Computed values

formula & symmetry & case & functional & remark & result \\
\hline
scandium trialuminide & #221 & Ge substituting for Al at the (111) antiphase boundary, with a shift of 1/2[1-10] & r2SCAN (VASP) & - & Bader charge of Ge at the site nearest the fault plane -1.4 e; minimum Ge–Al separation for the site nearest the fault plane 2.791 Å; off-center displacement of Ge at the site closest to the fault plane 0.04 Å; net atomic charge of Ge from Bader analysis, far from the fault -1.4 e; shortest Ge–Sc bond length far from the fault 2.830 Å; distance of the Ge atom from its ideal site in the bulk-like region far from the fault 0.00 Å \\
*WO$_2$Cl → *WO$_2$ + *Cl on t-WSi$_2$(112) (tetragonal phase, Si-terminated) & - & - & optB88-vdW//rev-vdW-DF2 & the same calculation in rev-vdW-DF2 missed its lab check; the saddle has no imaginary mode on a rigid slab; the surface itself rearranges & barrier height from the adsorbed reactant to the transition state 0.27 eV \\
charge-compensated Al/Sc co-doped polar orthorhombic Hf$_{0.5}$Zr$_{0.5}$O$_2$ (Pca2_1) with Al on 3.12% and Sc on 3.12% of cation sites and vacancies on 1.56% of O sites & - & stress-free, one quasi-random Hf15Zr15AlScO63 cell & r2SCAN+rVV10 & - & crystal density 7.942 g/cm^3; effective frequency of the polar lattice vibrations 304 cm-1 \\
wurtzite gallium nitride & - & Co$_{i}$ center, charge +2, spin 3/2, about C3v symmetry, nucleus: N with 4 Ga at 2.00 to 2.09 Å and 1 Co at 2.04 Å, 2.04 Å from the atom with the most spin, mean of 3 alike & DD-PBE0 on HSE06 geometries & the sign means little, as η is near 1 & ¹⁴N nuclear quadrupole coupling constant -0.54 MHz \\